SrMg2Rh2B (P4/mmm) by r²SCAN => plasma frequency ωp 3.90 eV, r.m.s. Fermi speed 4.76 ×10⁵ m/s, interconnect figure of merit ρλ 17.5 ×10⁻¹⁶ Ω m², ħω_p,min 3.65 eV, ωp,max 4.38 eV, best-axis ρλ 15.2 ×10⁻¹⁶ Ω m²